Simulation summary

Formula; Case; Functional; Shortest Zn-Mo distance [Å]; Bader charge of the Zn solute [e]; Expansion normal to the boundary, relative to the clean one [Å]
Zn at the Σ5 (310)[001] symmetric tilt grain boundary in bcc Mo; substitutional (Mo replaced), solute loading 1.27 atoms per nm²; DFT-r2SCAN; 2.57; -0.26; -0.01